- RbNa₂TaSe₄ (I-42m, tetragonal), substitutional Br impurity at the Se site, 1 out of 16: r2SCAN (remark: doubtful) net spin moment of the cell 1 μB
- NaCu2H2Se2O10 (C2/m), neutral Cu vacancy, 34-atom cell: MS-B86bl net spin moment of the cell 1 μB, largest spin moment on one atom 0.343 μB
- Ta2NbVN4 (P-6m2), Mn substituting for V, 1 in 4: PBEsol+SOC (remark: doubtful) net spin moment of the cell 1.927 μB
- LiCa₃SbO₆ (R-3c, rhombohedral), substitutional Sn impurity at the Sb site, 1 out of 4: PBEsol net spin moment of the cell 0.960 μB, largest spin moment on one atom 0.068 μB
- CsAlTe₂ (C2, monoclinic), substitutional As impurity at the Te site (4-fold site), 1 out of 16: HLE17 net spin moment of the cell 1 μB, largest spin moment on one atom 0.418 μB
- Cr₃Ta₂NbC₆ (P3m1, trigonal), substitutional Si impurity at the C site (site 5 of 6), 1 out of 24: HISS net spin moment of the cell 24.43 μB, largest spin moment on one atom 2.472 μB
- MgAgP (F-43m), neutral P-on-Mg antisite, 24-atom cell: PBEsol (remark: doubtful) net spin moment of the cell 0.407 μB, largest spin moment on one atom 0.073 μB
- ilmenite NiTiO3 (R-3), Ge substituting for Ni, 1 in 8: BEEF-vdW (remark: not the ground state) net spin moment of the cell 12 μB, largest spin moment on one atom 1.427 μB
- Sn₃S₅Se, substitutional P impurity at the S site (site 2 of 2) in a sheet, 1 out of 20: r2SCAN net spin moment of the cell 1 μB, largest spin moment on one atom 0.305 μB
- 4H-ZnS (P63mc), V substituting for Zn (site 2 of 2), 1 in 16: r2SCAN+D3(BJ) net spin moment of the cell 3 μB, largest spin moment on one atom 2.390 μB
- As₂Se₃ (C2/m, monoclinic), substitutional Mn impurity at the As site (6-fold site), 1 out of 12: r2SCAN net spin moment of the cell 4 μB, largest spin moment on one atom 3.888 μB
- LaHfNO2 (I212121), neutral Hf vacancy, 30-atom cell: r2SCAN+D3(BJ) net spin moment of the cell 4 μB, largest spin moment on one atom 1.010 μB
- Zn2CrAl3O8 (R-3m), neutral O interstitial, 28-atom cell: r2SCAN+rVV10 net spin moment of the cell 6 μB, largest spin moment on one atom 2.517 μB
- AgCrTiS₄ (P2/m, monoclinic), neutral antisite Cr on the Ti sublattice, supercell of 28 atoms: WC net spin moment of the cell 14 μB, largest spin moment on one atom 2.877 μB
- DyCoIn₅ (P4/mmm, tetragonal), substitutional Sn impurity at the In site (12-fold site), 1 out of 20: SOGGA (remark: doubtful) net spin moment of the cell 17.82 μB
- MoSeTe, substitutional P impurity at the Te site in a sheet, 1 out of 12: r2SCAN net spin moment of the cell 1 μB, largest spin moment on one atom 0.244 μB